Calculated properties

| compound | functional | remark | E<sub>d</sub> (hopping, easiest direction) [eV] |
|---|---|---|---|
| single Ti adatom on Cu(111) with both in-plane lattice constants reduced by 1.5% | PBEsol | not checked against measurements | 0.010 |